[r2SCAN on r2SCAN+rVV10 geometries] fluorinated wurtzite ZnO(10-10) (F coverage 11.9 nm⁻²), surface Zn atom (bonded to 2 F and 3 O; 1.3 Å below the adsorbate-free surface's top heavy atom) beside reacted XeF2 (split into FXe (on O) and F (on Zn)), 0.75 nm⁻² coverage (remark: the surface is metastable, as it has a lower form; other products may be lower): Bader charge of Zn (ground state) = 1.41 e, Bader charge of Zn (with the core hole, counting its charge) = 1.99 e